DFT results

r²SCAN+rVV10 predicts that the reaction [C2H3O2]* + MoCl5 → Cl* + [C2H3O2]MoCl4* at a full inhibitor layer of acetic acid (bound by AcOH → C2H3O2* + ½ H2; 6.8 per nm²) on Co(0001) (clean surface) (in-plane cell area 1.47 nm²) (remark: not checked against measurements; a chelated product may be lower; a product has no bond to the surface, and might desorb) has a ΔE_r for forming the adsorbed products from the non-interacting reactants of -1.84 eV.